DFT results

Q: What does TASK give for an N vacancy near the interface of SiO2 on Si3N4 (model 2) (site in the amorphous Si3N4 film, 2.2 Å off interface 2, CN = 3 (Si)) (remark: one site in one model; the glass itself may hold the carrier; the defect moves or rebonds away from this site; the same calculation in HSE06 missed its lab check)?
A: The transition level above valence band of amorphous Si3N4 (-1/-3) is 3.82 eV.